At the DFT-r2SCAN level, CeRhAsN in P4/nmm, #129 shows a states at the Fermi level per eV per atom of its element (Ce 5d) of 0.15, a states at the Fermi level per eV per atom of its element (Ce 4f) of 1.08, a states at the Fermi level per eV per atom of its element (Rh 4d) of 0.72, a states at the Fermi level per eV per atom of its element (As 4s) of 0.006, a states at the Fermi level per eV per atom of its element (As 4p) of 0.40 and a states at the Fermi level per eV per atom of its element (N 2p) of 0.034.

According to DFT-r2SCAN, Ti4Ni2Zn5 in P2/m, #10 has a states at the Fermi level per eV per atom of its element (Ti 3d) of 1.07, a states at the Fermi level per eV per atom of its element (Ni 3d) of 0.39 and a states at the Fermi level per eV per atom of its element (Zn 3d) of 0.013.

According to DFT-r2SCAN, ZrRuPdGa in I-4m2, #119 has a states at the Fermi level per eV per atom of its element (Zr 4d) of 0.33, a states at the Fermi level per eV per atom of its element (Ru 4d) of 0.28, a states at the Fermi level per eV per atom of its element (Pd 4d) of 0.13, a states at the Fermi level per eV per atom of its element (Ga 4s) of 0.016 and a states at the Fermi level per eV per atom of its element (Ga 4p) of 0.23.

According to DFT-r2SCAN, Sr4Tl3Pb in I4/mmm, #139 has a states at the Fermi level per eV per atom of its element (Sr 4d) of 0.31, a states at the Fermi level per eV per atom of its element (Tl 6s) of 0.043, a states at the Fermi level per eV per atom of its element (Tl 6p) of 0.54, a states at the Fermi level per eV per atom of its element (Pb 6s) of 0.041 and a states at the Fermi level per eV per atom of its element (Pb 6p) of 0.43.

At the DFT-r2SCAN level, Ta7Nb2Pd in P-1 shows a states at the Fermi level per eV per atom of its element (Ta 5d) of 0.88, a states at the Fermi level per eV per atom of its element (Nb 4d) of 0.82 and a states at the Fermi level per eV per atom of its element (Pd 4d) of 0.30.

At the DFT-r2SCAN level, HfNi2Si2 in I4/mmm, #139 shows a states at the Fermi level per eV per atom of its element (Hf 5d) of 0.66, a states at the Fermi level per eV per atom of its element (Ni 3d) of 0.55 and a states at the Fermi level per eV per atom of its element (Si 3p) of 0.19.

According to DFT-r2SCAN, Ca2Pt4AgGa3 in P-4m2, #115 has a states at the Fermi level per eV per atom of its element (Ca 3d) of 0.25, a states at the Fermi level per eV per atom of its element (Pt 5d) of 0.21, a states at the Fermi level per eV per atom of its element (Ag 4d) of 0.075, a states at the Fermi level per eV per atom of its element (Ga 4s) of 0.095 and a states at the Fermi level per eV per atom of its element (Ga 4p) of 0.41.

At the DFT-r2SCAN level, La2IrPt3Sb4 in P-4m2, #115 shows a states at the Fermi level per eV per atom of its element (La 5d) of 0.43, a states at the Fermi level per eV per atom of its element (La 4f) of 0.074, a states at the Fermi level per eV per atom of its element (Ir 5d) of 0.80, a states at the Fermi level per eV per atom of its element (Pt 5d) of 0.20, a states at the Fermi level per eV per atom of its element (Sb 5s) of 0.042 and a states at the Fermi level per eV per atom of its element (Sb 5p) of 0.23.

At the DFT-r2SCAN level, ScRuRhSi in F-43m, #216 shows a states at the Fermi level per eV per atom of its element (Sc 3d) of 0.036, a states at the Fermi level per eV per atom of its element (Ru 4d) of 0.14, a states at the Fermi level per eV per atom of its element (Rh 4d) of 0.096 and a states at the Fermi level per eV per atom of its element (Si 3p) of 0.018.

According to DFT-r2SCAN, ScZr2InB in P4/mmm, #123 has a states at the Fermi level per eV per atom of its element (Sc 3d) of 0.56, a states at the Fermi level per eV per atom of its element (Zr 4d) of 0.79, a states at the Fermi level per eV per atom of its element (In 5s) of 0.002, a states at the Fermi level per eV per atom of its element (In 5p) of 0.027 and a states at the Fermi level per eV per atom of its element (B 2p) of 0.17.

According to r2SCAN+rVV10, CuP2Se6 in C2/c has a states at the Fermi level per eV per atom of its element (Cu 3d) of 0.56, a states at the Fermi level per eV per atom of its element (P 3p) of 0.035 and a states at the Fermi level per eV per atom of its element (Se 4p) of 0.51.

At the DFT-r2SCAN level, ZrCo4In in F-43m, #216 shows a states at the Fermi level per eV per atom of its element (Zr 4d) of 0.76, a states at the Fermi level per eV per atom of its element (Co 3d) of 1.53, a states at the Fermi level per eV per atom of its element (In 5s) of 0.034 and a states at the Fermi level per eV per atom of its element (In 5p) of 0.70.

At the DFT-r2SCAN level, Rh13Pt3 in Amm2, #38 shows a states at the Fermi level per eV per atom of its element (Rh 4d) of 1.34 and a states at the Fermi level per eV per atom of its element (Pt 5d) of 0.92.

According to DFT-r2SCAN, LaMg2SnN in P4/mmm, #123 has a states at the Fermi level per eV per atom of its element (La 5d) of 0.044, a states at the Fermi level per eV per atom of its element (La 4f) of 0.031, a states at the Fermi level per eV per atom of its element (Sn 5s) of 0.004, a states at the Fermi level per eV per atom of its element (Sn 5p) of 0.12 and a states at the Fermi level per eV per atom of its element (N 2p) of 0.010.

At the DFT-r2SCAN level, LaRhPdSbAs in P4/nmm shows a states at the Fermi level per eV per atom of its element (As 4s) of 0.026 and a states at the Fermi level per eV per atom of its element (As 4p) of 0.40.

According to DFT-r2SCAN, Ti3Co2In in P4/mmm has a states at the Fermi level per eV per atom of its element (Ti 3d) of 0.71, a states at the Fermi level per eV per atom of its element (Co 3d) of 0.23, a states at the Fermi level per eV per atom of its element (In 5s) of 0.015 and a states at the Fermi level per eV per atom of its element (In 5p) of 0.17.

At the DFT-r2SCAN level, Ni3PdO in Pm-3m, #221 shows a states at the Fermi level per eV per atom of its element (Ni 3d) of 0.96, a states at the Fermi level per eV per atom of its element (Pd 4d) of 0.32 and a states at the Fermi level per eV per atom of its element (O 2p) of 0.11.

At the DFT-r2SCAN level, Hf2Ni2Pd2InAl in P-4m2, #115 shows a states at the Fermi level per eV per atom of its element (Hf 5d) of 0.80, a states at the Fermi level per eV per atom of its element (Ni 3d) of 0.69, a states at the Fermi level per eV per atom of its element (Pd 4d) of 0.29, a states at the Fermi level per eV per atom of its element (In 5s) of 0.021, a states at the Fermi level per eV per atom of its element (In 5p) of 0.36 and a states at the Fermi level per eV per atom of its element (Al 3p) of 0.39.

At the DFT-r2SCAN level, Hf2Ta4C3As3 in C2/c, #15 shows a states at the Fermi level per eV per atom of its element (Hf 5d) of 0.25, a states at the Fermi level per eV per atom of its element (Ta 5d) of 0.41, a states at the Fermi level per eV per atom of its element (C 2p) of 0.056, a states at the Fermi level per eV per atom of its element (As 4s) of 0.009 and a states at the Fermi level per eV per atom of its element (As 4p) of 0.078.

According to r2SCAN+rVV10, LaSnOSe2 in P4/nmm has a states at the Fermi level per eV per atom of its element (La 5d) of 0.014, a states at the Fermi level per eV per atom of its element (La 4f) of 0.004, a states at the Fermi level per eV per atom of its element (Sn 5s) of 0.19, a states at the Fermi level per eV per atom of its element (Sn 5p) of 0.14, a states at the Fermi level per eV per atom of its element (O 2p) of 0.018 and a states at the Fermi level per eV per atom of its element (Se 4p) of 0.21.

At the DFT-r2SCAN level, Zr5Fe4Cu in P4/mmm, #123 shows a states at the Fermi level per eV per atom of its element (Zr 4d) of 0.53, a states at the Fermi level per eV per atom of its element (Fe 3d) of 0.88 and a states at the Fermi level per eV per atom of its element (Cu 3d) of 0.14.

At the DFT-r2SCAN level, ScNi2B2 in C2/c, #15 shows a states at the Fermi level per eV per atom of its element (Sc 3d) of 0.69, a states at the Fermi level per eV per atom of its element (Ni 3d) of 0.55 and a states at the Fermi level per eV per atom of its element (B 2p) of 0.33.

At the DFT-r2SCAN level, CaSc2Cu9 in R-3m, #166 shows a states at the Fermi level per eV per atom of its element (Ca 3d) of 0.48, a states at the Fermi level per eV per atom of its element (Sc 3d) of 1.37 and a states at the Fermi level per eV per atom of its element (Cu 3d) of 0.14.

At the DFT-r2SCAN level, Ce2IrPdGe4 in Amm2, #38 shows a states at the Fermi level per eV per atom of its element (Ce 5d) of 0.46, a states at the Fermi level per eV per atom of its element (Ce 4f) of 0.97, a states at the Fermi level per eV per atom of its element (Ir 5d) of 0.38, a states at the Fermi level per eV per atom of its element (Pd 4d) of 0.30, a states at the Fermi level per eV per atom of its element (Ge 4s) of 0.057 and a states at the Fermi level per eV per atom of its element (Ge 4p) of 0.25.